When AlF(ads) on Rh(100) (surface cell area 1.16 nm²) is calculated with optB88-vdW//rev-vdW-DF2 (remark: not checked against measurements; lies above a mixture of thinner and denser layers in rev-vdW-DF2), the coverage-averaged adsorption energy at 5.2/nm², per adsorbate, negative when stable is -3.75 eV.
When an adlayer of AlCl on Al/Cu-terminated η2-CuAl(001) (axes b < c < a) (1.23 nm² cell) is calculated with r2SCAN+rVV10//rev-vdW-DF2 (remark: not checked against measurements; at best metastable in rev-vdW-DF2), the coverage-averaged adsorption energy at 9.7/nm², per adsorbate, negative when stable is -2.35 eV.
We ran r2SCAN+rVV10//rev-vdW-DF2 on CH3 adlayer on Al-terminated NiAl(100) (surface cell area 1.0 nm²) (remark: not checked against measurements) and found that its coverage-averaged adsorption energy at 1.0/nm², per adsorbate, negative when stable is -2.61 eV, its coverage-averaged adsorption energy at 6.0/nm², per adsorbate, negative when stable is -2.55 eV, its coverage-averaged adsorption energy at 7.0/nm², per adsorbate, negative when stable is -2.51 eV, its coverage-averaged adsorption energy at 8.0/nm², per adsorbate, negative when stable is -2.47 eV, its coverage-averaged adsorption energy at 9.0/nm², per adsorbate, negative when stable is -2.40 eV and its coverage-averaged adsorption energy at 10.0/nm², per adsorbate, negative when stable is -2.23 eV.